Calculated properties

Compound & Symmetry & System & Method & Remark & Result \\
\hline
KH4MnO2Cl3 & P-1 & S_O center (site 2 of 2), 1 of 8 replaced & r2SCAN meta-GGA & - & total magnetization of the cell 20 μB; max. atomic spin moment ms 4.423 μB \\
Ti2Pd5 & C2/c & (001) surface, 10.6 Å film & r2SCAN meta-GGA & - & electron work function 4.05 eV \\
CoIrCaSi2 & I-4m2 & neutral Ca_Ir center, supercell size: 25 atoms & DFT-LDA & - & N(E) within ~0.4 eV of EF 0.553 states/eV per atom \\
Ag2Cu3Pd2 & Cm & - & SOGGA & - & volume per atom 13.7 Å³/atom \\
Zr3TiMo2N6 & P-1 & neutral N vacancy (next to 2 Mo, 1 Ti and 3 Zr), 36-atom cell & HSE06 hybrid DFT & - & N(E) within ~0.4 eV of EF 0.280 states/eV per atom \\
MoNbTa2Se8 & P-6m2 & neutral Mo_Ta center, supercell size: 36 atoms & HSE06 hybrid DFT & - & N(E) within ~0.4 eV of EF 0.423 states/eV per atom \\
SrCa2Zn2Ga2 & R-3m & (11-20) surface, 9.0 Å film & r2SCAN meta-GGA & - & electron work function 3.29 eV \\
Nb3CrAl2C2 & P3m1 & (11-20) surface, 6.1 Å film & r2SCAN meta-GGA & - & N(E) within ~0.2 eV of EF 0.542 states/eV per atom; spin polarization near the Fermi level 8.04 %; max. atomic spin moment ms 2.643 μB \\
Ag4Cu & P4/nmm & (100) surface, 7.1 Å film & r2SCAN meta-GGA & - & electron work function 4.15 eV \\
ZrY2O5 & C2/c & neutral v_Y center, supercell size: 32 atoms & r2SCAN meta-GGA & - & total magnetization of the cell 3 μB; max. atomic spin moment ms 0.842 μB \\
Ga2InAs3 & C2 & - & GGA-PBEsol & - & volume per atom 24.4 Å³/atom \\
Sn4Pd2Ir & R-3m & (11-20) surface plane, film 10.5 angstroms in thickness & HSE06 hybrid DFT & - & electron work function 4.61 eV \\
Mg2CaS3 & P-3m1 & neutral Cu_i center, supercell size: 24 atoms & DFT-LDA & doubtful & total magnetization of the cell 0.000 μB; max. atomic spin moment ms 0.000 μB \\
RbZn2BO3Br2 & R32 & S substituting for Br, 1 in 8 & HSE06 hybrid DFT & doubtful: it includes the strain energy of another functional's geometry & substitution energy E_sub 2.75 eV \\
Tl2LaAcTe3Se & Pm & - & r2SCAN meta-GGA & - & E_form -1.42 eV atom⁻¹ \\
Rh4Sc5La & P4/mmm & (110) surface plane, film 9.1 angstroms in thickness & rMS-RPBEl & - & N(E) within ~0.2 eV of EF 0.807 states/eV per atom \\